DFT results

YRhPt2 (P4/mmm), neutral vacant Y site (VY), 32-atom supercell
functional: r2SCAN+SOC
density of states within about 0.4 eV of the Fermi level: 0.881 states/eV per atom

CoPdSi (P4/nmm)
functional: LDA
density of states within about 0.4 eV of the Fermi level: 0.852 states/eV per atom

Zr5Si2As (Fmmm), neutral N interstitial, 32-atom cell
functional: TASK
density of states within about 0.4 eV of the Fermi level: 0.614 states/eV per atom

MgCu9In2 (C2/m), neutral B in an interstitial position (B_{i}), 36-atom supercell
functional: r2SCAN
density of states within about 0.4 eV of the Fermi level: 0.332 states/eV per atom

TaMo3Se7Te (P1)
functional: HSE06+D3(BJ)
density of states within about 0.4 eV of the Fermi level: 0.257 states/eV per atom

RuO2 (P42/mnm), Br substituting for O, 1 in 16
functional: MS2
density of states within about 0.4 eV of the Fermi level: 0.537 states/eV per atom

A15 Nb3Sn (Pm-3n), Nb-site Cu (CuNb), 1 of 24 replaced
functional: PBEsol
density of states within about 0.4 eV of the Fermi level: 0.964 states/eV per atom

alpha-Ta2C, Ta-site Ga (GaTa), 5.56% Ga doping
functional: r2SCAN
density of states within about 0.4 eV of the Fermi level: 0.259 states/eV per atom

Zr2Al2Si2C5 (R-3m)
functional: MS-PBEl
density of states within about 0.4 eV of the Fermi level: 0.127 states/eV per atom

Zr4NiC3 (P63/mmc), Cl substituting for C (site 1 of 2), 1 in 18
functional: PBEsol
density of states within about 0.4 eV of the Fermi level: 0.363 states/eV per atom

Sc2AsO (R-3m)
functional: HSE06
density of states within about 0.4 eV of the Fermi level: 0.315 states/eV per atom

A15 Ta3Au, Ta-site vanadium, 1 of 24 replaced
functional: HISS
density of states within about 0.4 eV of the Fermi level: 0.708 states/eV per atom
spin polarisation near the Fermi level: 1.26 %
net spin moment of the cell: 5.589 μB
largest spin moment on one atom: 2.110 μB

La3ScO (Pm-3m)
functional: r2SCAN
density of states within about 0.4 eV of the Fermi level: 0.941 states/eV per atom

ScNi3B2 (Imma)
functional: r2SCAN
density of states within about 0.4 eV of the Fermi level: 0.493 states/eV per atom

Ir12Sn3Ge (P-42m)
functional: r2SCAN-L
density of states within about 0.4 eV of the Fermi level: 0.707 states/eV per atom

HgMoNi2 (P4/mmm)
functional: optB88-vdW
density of states within about 0.4 eV of the Fermi level: 0.757 states/eV per atom